Q: What does Boltzmann equation in the hybrid HSE06 give for V2SiO5 (#70) (temperature: 600) (remark: without scattering by spins)?
A: The κl,avg (HSE06, T = 600 K) is 7.6 W/m-K, the min. principal κL (600 K, BTE, HSE06) is 4.14 W/m-K and the HSE06 Boltzmann-transport lattice thermal conductivity anisotropy (highest/lowest direction) at 600 K is 2.31.

Task: estimate the Boltzmann equation in the hybrid HSE06 result for kyanite (Al2SiO5) (temperature: 600).
Answer: κl,avg (HSE06, T = 600 K) 10.2 W/m-K, min. principal κL (600 K, BTE, HSE06) 9.19 W/m-K, HSE06 Boltzmann-transport lattice thermal conductivity anisotropy (highest/lowest direction) at 600 K 1.28, average phonon broadening relative to mode frequency at 600 K from the BTE with the HSE06 hybrid functional 1.96 % and wave-like tunneling fraction of κL at 600 K from the Boltzmann transport equation with HSE06 14.79 %

Task: estimate the Boltzmann equation in the hybrid HSE06 result for Mg2Cr2VO2(PO4)3 (#1) (temperature: 600) (remark: without scattering by spins).
Answer: κl,avg (HSE06, T = 600 K) 2.6 W/m-K, min. principal κL (600 K, BTE, HSE06) 2.21 W/m-K and HSE06 Boltzmann-transport lattice thermal conductivity anisotropy (highest/lowest direction) at 600 K 1.29

Q: What does Boltzmann equation in the hybrid HSE06 give for Ba3Al2ThO8 (#4) (temperature: 600)?
A: The κl,avg (HSE06, T = 600 K) is 1.02 W/m-K, the min. principal κL (600 K, BTE, HSE06) is 0.91 W/m-K, the HSE06 Boltzmann-transport lattice thermal conductivity anisotropy (highest/lowest direction) at 600 K is 1.28, the average phonon broadening relative to mode frequency at 600 K from the BTE with the HSE06 hybrid functional is 7.95 % and the wave-like tunneling fraction of κL at 600 K from the Boltzmann transport equation with HSE06 is 55.55 %.